Relaxed structures from a DFT study of Cr at the coincidence interface of Ru(0001) with β-Si3N4(0001)

They can include metastable forms and reference structures, such as a clean host or a free molecule. Learned potentials proposed many of the starting structures, and made any amorphous part.

A periodic cell (CrN96Ru149Si72, net moment 0.1 μB), relaxed in r2SCAN with the first 67 atoms held:
318
Lattice="13.5215 0 0 -6.7608 11.71 0 0 0 24.551" pbc="T T T"
Ru 2.24 0.791 0.638
Ru 4.955 5.45 0.638
Ru -3.128 5.488 0.618
Ru -0.438 5.472 0.638
Ru 6.314 7.772 0.618
Ru -3.189 10.163 0.618
Ru 4.944 0.763 0.735
Ru -0.457 0.888 0.662
Ru -1.814 3.144 0.735
Ru 6.22 3.066 0.662
Ru 9.002 3.11 0.68
Ru 7.588 5.405 0.707
Ru -1.715 7.775 0.707
Ru 0.995 7.759 0.662
Ru 3.627 7.806 0.735
Ru -0.434 10.147 0.68
Ru -5.877 10.243 0.707
Ru 4.95 10.166 0.68
Ru 7.614 0.785 0.839
Ru 10.392 0.82 0.839
Ru 3.578 3.05 0.823
Ru 0.849 3.183 0.823
Ru 2.329 5.48 0.823
Ru -4.508 7.808 0.788
Ru 2.273 10.108 0.839
N 11.282 1.07 21.818
N 2.063 1.39 21.819
N 6.953 1.432 21.818
N 4.525 4.998 21.819
N 0.169 5.326 21.819
N 8.827 5.316 21.804
N -2.257 8.893 21.804
N 2.044 9.211 21.818
N 6.948 9.215 21.804
Si 9.543 3.704 21.879
Si -1.563 5.524 21.944
Si 5.563 6.399 21.944
Si 5.194 9.401 21.879
Si -1.219 10.318 21.879
Si -4.003 11.5 21.944
N 4.497 0.027 22.009
Si 5.221 1.648 21.953
Si -1.186 2.462 21.953
N -2.228 3.9 22.009
Si 2.723 7.603 21.953
N 4.488 7.787 22.009
N 9.013 0.001 23.216
Si 10.805 0.17 23.215
Si 7.971 1.469 23.215
N 8.974 2.833 23.203
N 2.252 3.904 23.213
Si 8.375 6.158 23.232
N -4.508 7.808 23.184
Si -2.761 8.08 23.232
Si 7.904 9.185 23.232
Si 1.502 10.075 23.215
N -0.181 10.261 23.203
N 4.724 10.329 23.203
Si 1.597 2.174 23.281
Si 4.079 4.202 23.281
Si 1.082 5.337 23.281
N -0.166 2.264 23.372
N 4.882 2.631 23.372
N -2.109 6.414 23.38
N 6.606 6.427 23.38
N 2.041 6.818 23.372
N -4.501 10.583 23.38
Ru 10.342 3.92 2.74
Ru 4.986 8.603 2.737
Ru -1.803 10.901 2.737
Ru 0.916 1.543 2.779
Ru 3.597 1.51 2.808
Ru 6.291 1.571 2.788
Ru 11.734 1.578 2.792
Ru -0.492 3.94 2.807
Ru 2.255 3.905 2.82
Ru 4.969 3.927 2.78
Ru 7.651 3.891 2.763
Ru -1.824 6.236 2.845
Ru 0.879 6.246 2.78
Ru 9.013 6.203 2.758
Ru 3.658 6.266 2.809
Ru 6.314 6.271 2.843
Ru -3.115 8.609 2.758
Ru -0.43 8.588 2.764
Ru 2.26 8.567 2.787
Ru 7.626 8.614 2.758
Ru -4.486 10.918 2.844
Ru 6.301 10.948 2.766
Ru 8.997 1.582 2.867
Ru 0.897 10.904 2.867
Ru 3.634 10.943 2.864
Ru 2.252 0.779 4.91
Ru 4.962 0.773 4.935
Ru 7.649 0.78 4.934
Ru 10.37 0.795 4.945
Ru 13.068 0.783 4.924
Ru 0.888 3.117 4.925
Ru 3.618 3.117 4.927
Ru 6.311 3.121 4.927
Ru 9.018 3.144 4.922
Ru 11.707 3.123 4.934
Ru -0.451 5.471 4.91
Ru 2.254 5.481 4.927
Ru 4.964 5.465 4.912
Ru 7.666 5.458 4.907
Ru 10.357 5.454 4.923
Ru -4.507 7.808 4.906
Ru -1.799 7.816 4.904
Ru 0.904 7.807 4.928
Ru 3.61 7.819 4.935
Ru 6.305 7.82 4.922
Ru -3.142 10.147 4.922
Ru -0.47 10.141 4.925
Ru 2.263 10.139 4.932
Ru 4.974 10.138 4.923
Ru 7.652 10.15 4.906
Ru 2.255 3.906 7.045
Ru 9.023 6.264 7.048
Ru -3.168 8.587 7.048
Ru 7.677 8.578 7.047
Ru 11.727 1.544 7.11
Ru 0.902 1.571 7.094
Ru 3.614 1.584 7.095
Ru 6.319 1.586 7.094
Ru 9.036 1.557 7.108
Ru -0.433 3.891 7.097
Ru 4.958 3.902 7.09
Ru 7.674 3.902 7.072
Ru 10.376 3.886 7.073
Ru 0.911 6.248 7.092
Ru 3.591 6.243 7.094
Ru 6.321 6.244 7.082
Ru -1.798 6.257 7.08
Ru -0.449 8.597 7.068
Ru 2.241 8.585 7.094
Ru 4.943 8.594 7.077
Ru -4.509 10.93 7.082
Ru -1.791 10.947 7.073
Ru 0.904 10.938 7.086
Ru 3.608 10.944 7.102
Ru 6.304 10.929 7.067
Ru 10.354 5.467 9.149
Ru 13.09 0.744 9.241
Ru 2.254 0.807 9.16
Ru 7.674 0.789 9.215
Cr 10.38 0.778 9.234
Ru 4.967 0.855 9.214
Ru -1.757 3.08 9.207
Ru 9.031 3.108 9.211
Ru 6.329 3.162 9.247
Ru -0.425 5.46 9.163
Ru 4.943 5.453 9.163
Ru 7.728 5.459 9.156
Ru -4.505 7.809 9.235
Ru 0.864 7.807 9.248
Ru 3.543 7.779 9.211
Ru 6.323 7.818 9.151
Ru -1.824 7.867 9.154
Ru -3.149 10.136 9.151
Ru 7.623 10.1 9.152
Ru -0.44 10.159 9.209
Ru 2.243 10.161 9.215
Ru 4.95 10.168 9.212
Ru 0.906 3.093 9.261
Ru 3.638 3.142 9.266
Ru 2.227 5.484 9.265
Ru -1.838 6.278 11.111
Ru 6.365 6.269 11.113
Ru -4.514 10.883 11.109
Ru 9.076 1.5 11.236
Ru 10.501 3.91 11.221
Ru 4.902 8.473 11.22
Ru -1.868 11.039 11.221
Ru 3.56 10.97 11.236
Ru 11.714 1.428 11.252
Ru 6.441 1.641 11.284
Ru 2.254 3.903 11.261
Ru 7.689 4.006 11.329
Ru 9.046 6.193 11.31
Ru -3.112 8.642 11.311
Ru -0.545 8.568 11.324
Ru 7.602 8.598 11.31
Ru 2.137 8.66 11.284
Ru 6.382 10.862 11.325
Ru 0.935 10.979 11.261
Ru 0.975 1.512 11.352
Ru 3.571 1.659 11.381
Ru -0.341 3.902 11.378
Ru 4.978 3.994 11.357
Ru 0.826 6.221 11.356
Ru 3.547 6.169 11.38
N 2.1 1.388 13.22
N 4.509 5.027 13.223
N 0.152 5.295 13.222
N 8.666 5.288 13.226
N -2.156 8.767 13.228
N 7.008 9.368 13.227
N 11.294 1.204 13.303
N 6.815 1.388 13.318
Si 5.106 1.551 13.328
Si -1.217 2.597 13.315
Si 9.377 3.727 13.311
Si -1.583 5.584 13.283
Si 5.629 6.382 13.283
Si 2.862 7.553 13.33
N 2.143 9.11 13.323
Si 5.3 9.53 13.309
Si -1.158 10.162 13.313
Si -4.049 11.45 13.282
N 11.14 3.972 13.357
N 4.632 7.879 13.358
N -2.254 11.565 13.357
N 2.251 3.902 14.519
N 2.248 11.708 14.547
Si 10.761 0.255 14.618
Si 7.915 1.389 14.624
Si 1.564 2.293 14.616
Si 3.987 4.114 14.619
Si 1.201 5.3 14.619
Si 8.277 6.206 14.64
N 9.013 7.806 14.58
Si -2.755 7.969 14.641
Si 7.996 9.244 14.641
Si 1.595 10.063 14.626
N -0.183 2.51 14.715
N 4.667 2.492 14.724
N 8.931 2.83 14.705
N -2.046 6.389 14.745
N 6.554 6.382 14.746
N 2.269 6.698 14.725
N -0.161 10.226 14.708
N 4.742 10.364 14.702
N -4.513 10.648 14.745
N 4.516 0.002 16.112
N 11.264 1.055 16.108
N 2.019 1.431 16.095
N 6.97 1.424 16.113
Si 5.22 1.623 16.142
Si -1.209 2.471 16.137
Si 9.496 3.71 16.116
N 11.262 3.893 16.11
N 4.508 4.939 16.097
N 0.226 5.339 16.097
N 8.78 5.328 16.091
Si -1.536 5.507 16.143
Si 5.535 6.381 16.144
Si 2.742 7.614 16.142
N 4.498 7.816 16.111
N -2.247 8.844 16.091
N 2.038 9.229 16.114
N 6.982 9.248 16.09
Si 5.223 9.437 16.115
Si -1.205 10.274 16.118
Si -4.005 11.532 16.143
N 9.012 0 17.528
Si 10.769 0.194 17.535
Si 7.966 1.425 17.537
Si 1.536 2.288 17.536
N 2.252 3.903 17.521
Si 4.008 4.093 17.538
Si 1.209 5.33 17.538
Si 8.295 6.191 17.528
N 9.012 7.807 17.519
Si -2.751 7.993 17.529
Si 7.972 9.237 17.528
Si 1.541 10.091 17.538
N -0.223 2.458 17.577
N 4.739 2.484 17.581
N 8.994 2.866 17.553
N -2.017 6.38 17.577
N 6.531 6.362 17.578
N 2.237 6.768 17.581
N -0.222 10.262 17.554
N 4.743 10.293 17.552
N -4.52 10.679 17.577
N 4.503 0.003 19.029
N 11.285 1.036 18.978
N 2.015 1.423 18.982
N 6.98 1.451 18.98
Si 5.219 1.62 19.026
Si -1.21 2.476 19.024
Si 9.511 3.715 18.988
N -2.252 3.905 19.028
N 4.518 4.94 18.983
N 0.221 5.349 18.983
N 8.774 5.325 18.967
Si -1.539 5.52 19.022
Si 5.547 6.379 19.022
Si 2.746 7.615 19.026
N 4.505 7.805 19.028
N -2.241 8.842 18.967
N 2.012 9.225 18.981
N 6.982 9.255 18.967
Si 5.219 9.422 18.988
Si -1.214 10.285 18.989
Si -4.013 11.523 19.022
N 9.013 0.001 20.439
Si 10.776 0.182 20.407
Si 7.975 1.437 20.407
Si 1.538 2.286 20.417
N 9.017 2.867 20.419
N 2.252 3.904 20.441
Si 4.01 4.095 20.418
Si 1.208 5.332 20.418
Si 8.296 6.195 20.397
N -4.509 7.808 20.417
Si -2.754 7.993 20.397
Si 7.974 9.235 20.397
Si 1.527 10.094 20.408
N -0.232 10.281 20.419
N 4.732 10.274 20.419
N -0.218 2.462 20.469
N 4.735 2.486 20.47
N -2.03 6.382 20.466
N 6.539 6.374 20.466
N 2.239 6.763 20.47
N -4.513 10.667 20.466

A periodic cell (CrN96Ru149Si72, net moment 0.2 μB), relaxed in r2SCAN with the first 67 atoms held:
318
Lattice="13.5215 0 0 -6.7608 11.71 0 0 0 24.551" pbc="T T T"
Ru 2.24 0.791 0.638
Ru 4.955 5.45 0.638
Ru -3.128 5.488 0.618
Ru -0.438 5.472 0.638
Ru 6.314 7.772 0.618
Ru -3.189 10.163 0.618
Ru 4.944 0.763 0.735
Ru -0.457 0.888 0.662
Ru -1.814 3.144 0.735
Ru 6.22 3.066 0.662
Ru 9.002 3.11 0.68
Ru 7.588 5.405 0.707
Ru -1.715 7.775 0.707
Ru 0.995 7.759 0.662
Ru 3.627 7.806 0.735
Ru -0.434 10.147 0.68
Ru -5.877 10.243 0.707
Ru 4.95 10.166 0.68
Ru 7.614 0.785 0.839
Ru 10.392 0.82 0.839
Ru 3.578 3.05 0.823
Ru 0.849 3.183 0.823
Ru 2.329 5.48 0.823
Ru -4.508 7.808 0.788
Ru 2.273 10.108 0.839
N 11.282 1.07 21.818
N 2.063 1.39 21.819
N 6.953 1.432 21.818
N 4.525 4.998 21.819
N 0.169 5.326 21.819
N 8.827 5.316 21.804
N -2.257 8.893 21.804
N 2.044 9.211 21.818
N 6.948 9.215 21.804
Si 9.543 3.704 21.879
Si -1.563 5.524 21.944
Si 5.563 6.399 21.944
Si 5.194 9.401 21.879
Si -1.219 10.318 21.879
Si -4.003 11.5 21.944
N 4.497 0.027 22.009
Si 5.221 1.648 21.953
Si -1.186 2.462 21.953
N -2.228 3.9 22.009
Si 2.723 7.603 21.953
N 4.488 7.787 22.009
N 9.013 0.001 23.216
Si 10.805 0.17 23.215
Si 7.971 1.469 23.215
N 8.974 2.833 23.203
N 2.252 3.904 23.213
Si 8.375 6.158 23.232
N -4.508 7.808 23.184
Si -2.761 8.08 23.232
Si 7.904 9.185 23.232
Si 1.502 10.075 23.215
N -0.181 10.261 23.203
N 4.724 10.329 23.203
Si 1.597 2.174 23.281
Si 4.079 4.202 23.281
Si 1.082 5.337 23.281
N -0.166 2.264 23.372
N 4.882 2.631 23.372
N -2.109 6.414 23.38
N 6.606 6.427 23.38
N 2.041 6.818 23.372
N -4.501 10.583 23.38
Ru 10.34 3.922 2.741
Ru 4.984 8.604 2.737
Ru -1.804 10.901 2.737
Ru 0.915 1.543 2.779
Ru 3.596 1.509 2.807
Ru 6.29 1.57 2.787
Ru 11.735 1.579 2.789
Ru -0.493 3.94 2.808
Ru 2.253 3.906 2.82
Ru 4.969 3.926 2.784
Ru 7.65 3.894 2.766
Ru -1.826 6.237 2.844
Ru 0.877 6.246 2.779
Ru 9.009 6.202 2.761
Ru 3.656 6.266 2.809
Ru 6.313 6.27 2.843
Ru -3.116 8.609 2.757
Ru -0.432 8.588 2.764
Ru 2.259 8.568 2.787
Ru 7.626 8.612 2.761
Ru -4.487 10.917 2.844
Ru 6.301 10.947 2.764
Ru 8.994 1.583 2.864
Ru 0.895 10.903 2.864
Ru 3.634 10.941 2.863
Ru 2.249 0.779 4.91
Ru 4.96 0.773 4.935
Ru 7.645 0.781 4.934
Ru 10.368 0.795 4.934
Ru 13.066 0.784 4.927
Ru 0.885 3.118 4.925
Ru 3.616 3.117 4.928
Ru 6.308 3.123 4.925
Ru 9.013 3.147 4.923
Ru 11.705 3.124 4.937
Ru -0.455 5.471 4.911
Ru 2.251 5.481 4.927
Ru 4.96 5.464 4.909
Ru 7.663 5.459 4.919
Ru 10.352 5.455 4.92
Ru -1.803 7.817 4.905
Ru 0.901 7.807 4.927
Ru 3.608 7.817 4.935
Ru 6.304 7.821 4.919
Ru 9.011 7.808 4.905
Ru -3.144 10.147 4.923
Ru -0.472 10.142 4.924
Ru 2.26 10.138 4.933
Ru 4.972 10.137 4.925
Ru 7.65 10.149 4.906
Ru 2.253 3.909 7.045
Ru 7.673 8.575 7.048
Ru 0.899 1.57 7.093
Ru 3.609 1.584 7.094
Ru 6.315 1.586 7.092
Ru 9.019 1.567 7.094
Ru 11.737 1.552 7.091
Ru -0.437 3.892 7.095
Ru 4.957 3.904 7.09
Ru 7.673 3.921 7.088
Ru 10.37 3.89 7.078
Ru 0.906 6.247 7.091
Ru 3.588 6.242 7.096
Ru 6.329 6.239 7.086
Ru -1.804 6.258 7.083
Ru 9.004 6.252 7.068
Ru -3.172 8.585 7.05
Ru -0.455 8.598 7.067
Ru 2.234 8.583 7.089
Ru 4.94 8.591 7.076
Ru -4.514 10.93 7.082
Ru -1.795 10.947 7.072
Ru 0.898 10.938 7.086
Ru 3.603 10.929 7.089
Ru 6.303 10.928 7.067
Ru 6.327 7.808 9.146
Ru -0.429 0.749 9.248
Ru 2.248 0.807 9.161
Ru 7.663 0.795 9.215
Ru 10.376 0.773 9.217
Ru 4.962 0.856 9.211
Ru -1.749 3.085 9.213
Ru 9.014 3.127 9.216
Ru 6.327 3.172 9.241
Ru -0.43 5.457 9.162
Ru 4.954 5.45 9.158
Cr 7.731 5.459 9.185
Ru 10.34 5.464 9.152
Ru 0.858 7.808 9.248
Ru 3.536 7.78 9.209
Ru 9 7.801 9.232
Ru -1.829 7.867 9.152
Ru -3.154 10.138 9.15
Ru 2.236 10.146 9.217
Ru 7.62 10.098 9.153
Ru -0.445 10.159 9.21
Ru 4.946 10.157 9.209
Ru 0.901 3.092 9.264
Ru 3.633 3.143 9.264
Ru 2.219 5.483 9.263
Ru -1.84 6.279 11.107
Ru 6.373 6.257 11.095
Ru -4.518 10.883 11.11
Ru 10.492 3.916 11.223
Ru 4.896 8.477 11.213
Ru -1.872 11.041 11.218
Ru 11.724 1.421 11.288
Ru 9.04 1.506 11.265
Ru 6.43 1.646 11.279
Ru 2.252 3.906 11.26
Ru 4.974 3.996 11.349
Ru 7.692 4.021 11.309
Ru 9.036 6.189 11.298
Ru -3.119 8.643 11.305
Ru -0.554 8.569 11.327
Ru 7.594 8.591 11.31
Ru 2.128 8.655 11.289
Ru 3.547 10.936 11.263
Ru 6.382 10.858 11.326
Ru 0.93 10.982 11.266
Ru 0.97 1.509 11.359
Ru 3.566 1.66 11.383
Ru -0.346 3.902 11.382
Ru 0.824 6.221 11.357
Ru 3.545 6.17 11.369
N 2.105 1.389 13.221
N 4.522 5.029 13.218
N 0.155 5.296 13.22
N 8.664 5.284 13.226
N -2.148 8.768 13.224
N 7.012 9.368 13.225
N 11.316 1.213 13.322
N 6.825 1.389 13.315
Si 5.114 1.551 13.326
Si -1.208 2.61 13.329
Si 9.381 3.729 13.313
Si -1.58 5.59 13.281
Si 5.648 6.38 13.277
Si 2.875 7.552 13.328
N 2.167 9.116 13.323
Si 5.303 9.53 13.307
Si -1.148 10.163 13.31
Si -4.042 11.45 13.282
N 11.144 3.978 13.36
N 4.645 7.875 13.35
N -2.247 11.564 13.357
N 9.018 0 14.549
N 2.26 3.905 14.515
Si 10.77 0.255 14.625
Si 7.921 1.39 14.624
Si 1.574 2.296 14.617
Si 3.997 4.117 14.614
Si 1.207 5.302 14.616
Si 8.285 6.204 14.638
N -4.502 7.807 14.577
Si -2.749 7.972 14.638
Si 8 9.244 14.639
Si 1.604 10.066 14.626
N -0.171 2.52 14.723
N 4.674 2.493 14.721
N 8.938 2.83 14.707
N -2.04 6.392 14.744
N 6.563 6.384 14.746
N 2.275 6.701 14.722
N -0.152 10.226 14.706
N 4.748 10.363 14.704
N -4.507 10.649 14.745
N 4.521 0.003 16.11
N 11.273 1.056 16.113
N 2.026 1.432 16.096
N 6.976 1.424 16.112
Si 5.225 1.624 16.14
Si -1.202 2.473 16.141
Si 9.502 3.711 16.118
N 11.268 3.894 16.111
N 4.514 4.94 16.095
N 0.232 5.341 16.095
N 8.787 5.329 16.092
Si -1.531 5.509 16.142
Si 5.541 6.382 16.142
Si 2.748 7.615 16.142
N 4.504 7.816 16.109
N -2.242 8.846 16.09
N 2.044 9.23 16.114
N 6.988 9.248 16.09
Si 5.229 9.436 16.116
Si -1.198 10.275 16.116
Si -4 11.532 16.143
N 9.017 0.001 17.529
Si 10.774 0.194 17.537
Si 7.97 1.425 17.537
Si 1.541 2.288 17.538
N 2.256 3.905 17.519
Si 4.013 4.093 17.536
Si 1.214 5.331 17.537
Si 8.299 6.192 17.528
N -4.505 7.808 17.518
Si -2.747 7.994 17.527
Si 7.976 9.237 17.528
Si 1.545 10.092 17.538
N -0.217 2.46 17.581
N 4.744 2.485 17.579
N 8.999 2.866 17.554
N -2.012 6.382 17.576
N 6.535 6.362 17.577
N 2.242 6.768 17.58
N -0.217 10.262 17.554
N 4.747 10.293 17.552
N -4.516 10.679 17.577
N 4.506 0.003 19.028
N 11.288 1.036 18.98
N 2.018 1.424 18.983
N 6.982 1.452 18.98
Si 5.222 1.621 19.025
Si -1.207 2.476 19.026
Si 9.514 3.715 18.989
N -2.25 3.905 19.028
N 4.521 4.94 18.981
N 0.224 5.349 18.981
N 8.777 5.326 18.967
Si -1.536 5.52 19.021
Si 5.55 6.379 19.021
Si 2.749 7.616 19.026
N 4.507 7.805 19.028
N -2.238 8.842 18.966
N 2.015 9.225 18.981
N 6.985 9.255 18.966
Si 5.222 9.422 18.988
Si -1.212 10.286 18.988
Si -4.01 11.524 19.022
N 9.014 0.001 20.439
Si 10.777 0.181 20.407
Si 7.976 1.437 20.408
Si 1.539 2.287 20.418
N 9.018 2.867 20.419
N 2.253 3.905 20.441
Si 4.012 4.095 20.417
Si 1.209 5.332 20.418
Si 8.297 6.195 20.397
N -4.507 7.808 20.417
Si -2.752 7.993 20.396
Si 7.976 9.235 20.397
Si 1.528 10.094 20.408
N -0.231 10.281 20.42
N 4.734 10.274 20.419
N -0.216 2.463 20.47
N 4.737 2.487 20.47
N -2.029 6.382 20.466
N 6.54 6.374 20.466
N 2.24 6.764 20.47
N -4.512 10.667 20.466

A periodic cell (CrN96Ru149Si72, net moment 0.3 μB), relaxed in r2SCAN with the first 67 atoms held:
318
Lattice="13.5215 0 0 -6.7608 11.71 0 0 0 24.551" pbc="T T T"
Ru 2.24 0.791 0.638
Ru 4.955 5.45 0.638
Ru -3.128 5.488 0.618
Ru -0.438 5.472 0.638
Ru 6.314 7.772 0.618
Ru -3.189 10.163 0.618
Ru 4.944 0.763 0.735
Ru -0.457 0.888 0.662
Ru -1.814 3.144 0.735
Ru 6.22 3.066 0.662
Ru 9.002 3.11 0.68
Ru 7.588 5.405 0.707
Ru -1.715 7.775 0.707
Ru 0.995 7.759 0.662
Ru 3.627 7.806 0.735
Ru -0.434 10.147 0.68
Ru -5.877 10.243 0.707
Ru 4.95 10.166 0.68
Ru 7.614 0.785 0.839
Ru 10.392 0.82 0.839
Ru 3.578 3.05 0.823
Ru 0.849 3.183 0.823
Ru 2.329 5.48 0.823
Ru -4.508 7.808 0.788
Ru 2.273 10.108 0.839
N 11.282 1.07 21.818
N 2.063 1.39 21.819
N 6.953 1.432 21.818
N 4.525 4.998 21.819
N 0.169 5.326 21.819
N 8.827 5.316 21.804
N -2.257 8.893 21.804
N 2.044 9.211 21.818
N 6.948 9.215 21.804
Si 9.543 3.704 21.879
Si -1.563 5.524 21.944
Si 5.563 6.399 21.944
Si 5.194 9.401 21.879
Si -1.219 10.318 21.879
Si -4.003 11.5 21.944
N 4.497 0.027 22.009
Si 5.221 1.648 21.953
Si -1.186 2.462 21.953
N -2.228 3.9 22.009
Si 2.723 7.603 21.953
N 4.488 7.787 22.009
N 9.013 0.001 23.216
Si 10.805 0.17 23.215
Si 7.971 1.469 23.215
N 8.974 2.833 23.203
N 2.252 3.904 23.213
Si 8.375 6.158 23.232
N -4.508 7.808 23.184
Si -2.761 8.08 23.232
Si 7.904 9.185 23.232
Si 1.502 10.075 23.215
N -0.181 10.261 23.203
N 4.724 10.329 23.203
Si 1.597 2.174 23.281
Si 4.079 4.202 23.281
Si 1.082 5.337 23.281
N -0.166 2.264 23.372
N 4.882 2.631 23.372
N -2.109 6.414 23.38
N 6.606 6.427 23.38
N 2.041 6.818 23.372
N -4.501 10.583 23.38
Ru 10.34 3.921 2.737
Ru 4.986 8.603 2.737
Ru -1.804 10.901 2.737
Ru 0.916 1.545 2.782
Ru 3.595 1.511 2.809
Ru 6.29 1.57 2.788
Ru 11.736 1.579 2.791
Ru -0.491 3.939 2.809
Ru 2.252 3.905 2.823
Ru 4.968 3.926 2.78
Ru 7.651 3.891 2.763
Ru -1.827 6.236 2.844
Ru 0.879 6.245 2.782
Ru 9.012 6.202 2.757
Ru 3.658 6.265 2.808
Ru 6.313 6.271 2.843
Ru -3.116 8.609 2.757
Ru -0.431 8.588 2.764
Ru 2.259 8.568 2.786
Ru 7.625 8.614 2.757
Ru -4.487 10.917 2.843
Ru 6.301 10.947 2.764
Ru 8.994 1.583 2.865
Ru 0.895 10.903 2.864
Ru 3.634 10.94 2.863
Ru 2.25 0.78 4.91
Ru 4.96 0.773 4.936
Ru 7.646 0.78 4.934
Ru 10.37 0.795 4.932
Ru 13.067 0.784 4.923
Ru 0.888 3.118 4.94
Ru 3.615 3.116 4.928
Ru 6.31 3.121 4.928
Ru 9.014 3.144 4.924
Ru 11.707 3.122 4.934
Ru -0.453 5.471 4.909
Ru 2.251 5.479 4.926
Ru 4.961 5.464 4.911
Ru 7.665 5.458 4.906
Ru 10.356 5.454 4.921
Ru -4.509 7.808 4.905
Ru -1.801 7.817 4.903
Ru 0.902 7.807 4.927
Ru 3.609 7.817 4.935
Ru 6.303 7.819 4.921
Ru -3.144 10.146 4.921
Ru -0.471 10.142 4.925
Ru 2.261 10.137 4.933
Ru 4.972 10.135 4.925
Ru 7.651 10.151 4.905
Ru 9.02 6.263 7.046
Ru -3.171 8.586 7.046
Ru 7.674 8.579 7.046
Ru 0.901 1.58 7.102
Ru 3.607 1.585 7.095
Ru 6.315 1.584 7.091
Ru 9.021 1.564 7.09
Ru 11.74 1.553 7.091
Ru -0.428 3.887 7.097
Ru 2.248 3.904 7.058
Ru 4.955 3.902 7.093
Ru 7.671 3.903 7.07
Ru 10.377 3.889 7.075
Ru 0.907 6.245 7.091
Ru 3.588 6.241 7.096
Ru 6.316 6.242 7.082
Ru -1.802 6.254 7.083
Ru -0.453 8.598 7.067
Ru 2.235 8.582 7.091
Ru 4.942 8.591 7.074
Ru -4.515 10.931 7.085
Ru -1.794 10.946 7.071
Ru 0.898 10.936 7.088
Ru 3.604 10.926 7.09
Ru 6.304 10.927 7.068
Ru 10.35 5.473 9.147
Ru -3.153 10.134 9.149
Ru -0.429 0.758 9.243
Ru 2.246 0.819 9.165
Ru 7.664 0.795 9.218
Ru 10.378 0.772 9.216
Ru 4.962 0.854 9.212
Ru -1.73 3.075 9.213
Ru 9.017 3.112 9.212
Ru 6.328 3.161 9.248
Ru -0.425 5.449 9.164
Ru 4.938 5.452 9.164
Ru 7.725 5.457 9.154
Ru 0.858 7.804 9.248
Ru 3.537 7.776 9.213
Ru 6.32 7.816 9.15
Ru 9.011 7.807 9.233
Ru -1.83 7.868 9.152
Ru 2.238 10.144 9.218
Ru 7.622 10.097 9.153
Ru -0.445 10.158 9.21
Ru 4.945 10.151 9.212
Cr 0.905 3.081 9.3
Ru 3.626 3.137 9.262
Ru 2.215 5.478 9.256
Ru -1.843 6.28 11.109
Ru 6.361 6.265 11.111
Ru -4.519 10.878 11.11
Ru 2.227 3.889 11.237
Ru 10.496 3.914 11.213
Ru 4.897 8.467 11.223
Ru -1.873 11.036 11.218
Ru 11.731 1.423 11.287
Ru 0.969 1.504 11.345
Ru 9.041 1.507 11.268
Ru 6.43 1.642 11.287
Ru -0.354 3.885 11.332
Ru 7.686 4.005 11.332
Ru 0.819 6.207 11.35
Ru 9.044 6.19 11.309
Ru -3.119 8.641 11.311
Ru -0.553 8.57 11.325
Ru 7.598 8.596 11.312
Ru 2.127 8.652 11.288
Ru 3.547 10.936 11.266
Ru 6.379 10.858 11.318
Ru 0.931 10.977 11.265
Ru 3.562 1.66 11.378
Ru 4.973 3.991 11.354
Ru 3.54 6.159 11.376
N 2.112 1.402 13.224
N 4.509 5.028 13.222
N 0.167 5.302 13.225
N 8.669 5.284 13.224
N -2.149 8.767 13.224
N 7.007 9.366 13.227
N 11.304 1.208 13.322
N 6.819 1.383 13.321
Si 5.109 1.55 13.329
Si -1.214 2.601 13.328
Si 9.385 3.723 13.309
N 11.149 3.975 13.349
Si -1.567 5.584 13.278
Si 5.63 6.381 13.283
Si 2.869 7.555 13.331
N 2.158 9.118 13.323
Si 5.3 9.534 13.311
Si -1.153 10.165 13.311
Si -4.05 11.458 13.281
N 4.637 7.881 13.358
N -2.253 11.565 13.356
N 2.257 3.908 14.53
N 9.014 0 14.553
Si 10.765 0.253 14.628
Si 7.919 1.391 14.627
Si 1.574 2.299 14.619
Si 3.992 4.116 14.62
Si 1.209 5.307 14.622
Si 8.281 6.205 14.638
N -4.504 7.806 14.577
Si -2.749 7.968 14.637
Si 7.999 9.245 14.639
Si 1.599 10.066 14.627
N -0.174 2.517 14.72
N 4.672 2.493 14.724
N 8.938 2.83 14.706
N -2.039 6.388 14.74
N 6.558 6.381 14.745
N 2.276 6.704 14.727
N -0.157 10.226 14.707
N 4.746 10.365 14.708
N -4.512 10.652 14.743
N 4.519 0.003 16.111
N 11.27 1.057 16.114
N 2.024 1.433 16.098
N 6.974 1.426 16.114
Si 5.224 1.624 16.142
Si -1.203 2.473 16.14
Si 9.501 3.712 16.117
N 11.267 3.894 16.109
N 4.513 4.941 16.098
N 0.231 5.343 16.098
N 8.785 5.329 16.09
Si -1.531 5.509 16.142
Si 5.54 6.382 16.144
Si 2.748 7.617 16.144
N 4.504 7.817 16.113
N -2.243 8.844 16.089
N 2.043 9.231 16.115
N 6.987 9.248 16.091
Si 5.228 9.437 16.118
Si -1.202 10.274 16.117
Si -4.002 11.533 16.143
N 9.015 0.001 17.53
Si 10.773 0.195 17.538
Si 7.969 1.426 17.538
Si 1.54 2.289 17.538
N 2.255 3.905 17.524
Si 4.012 4.094 17.538
Si 1.213 5.332 17.539
Si 8.298 6.192 17.528
N -4.506 7.808 17.518
Si -2.748 7.993 17.527
Si 7.975 9.237 17.528
Si 1.544 10.092 17.539
N -0.219 2.46 17.58
N 4.742 2.485 17.581
N 8.998 2.867 17.554
N -2.014 6.381 17.576
N 6.535 6.362 17.578
N 2.241 6.769 17.582
N -0.219 10.262 17.554
N 4.746 10.294 17.554
N -4.517 10.679 17.577
N 4.505 0.003 19.029
N 11.287 1.037 18.981
N 2.017 1.423 18.983
N 6.982 1.452 18.981
Si 5.221 1.621 19.026
Si -1.207 2.477 19.025
Si 9.514 3.716 18.989
N -2.25 3.905 19.028
N 4.521 4.941 18.983
N 8.777 5.326 18.967
N 0.223 5.35 18.983
Si -1.537 5.521 19.021
Si 5.549 6.38 19.022
Si 2.748 7.616 19.027
N 4.507 7.805 19.029
N -2.238 8.842 18.966
N 2.014 9.225 18.982
N 6.985 9.255 18.967
Si 5.222 9.422 18.989
Si -1.212 10.286 18.989
Si -4.011 11.524 19.022
N 9.014 0.001 20.439
Si 10.777 0.182 20.407
Si 7.976 1.438 20.408
Si 1.539 2.287 20.418
N 9.018 2.867 20.419
N 2.253 3.905 20.442
Si 4.011 4.095 20.418
Si 1.209 5.332 20.418
Si 8.297 6.195 20.397
N -4.507 7.808 20.417
Si -2.752 7.993 20.396
Si 7.976 9.235 20.397
Si 1.528 10.094 20.408
N -0.231 10.281 20.42
N 4.733 10.275 20.419
N -0.217 2.463 20.47
N 4.736 2.487 20.47
N -2.029 6.382 20.466
N 6.54 6.374 20.467
N 2.24 6.764 20.471
N -4.512 10.667 20.466
